We ran HSE06 on r2SCAN+rVV10 geometries on a free-standing (110) slab of tetragonal (P42/nmc) ZrO₂ with 4 cation layers (indexed on a 3.6 × 3.6 × 5.2 Å cell, with 2 × (O replaced by 2 F) on each face per 26 Å² cell) (remark: not checked against measurements; the film left that phase as it relaxed, and what it became depends on the search; the k-mesh can miss a band edge) and found that its ionisation energy (mean of both faces) is 8.60 eV, its electron affinity (mean of both faces) is 3.05 eV and its calculated band gap (counting any surface states) is 5.55 eV.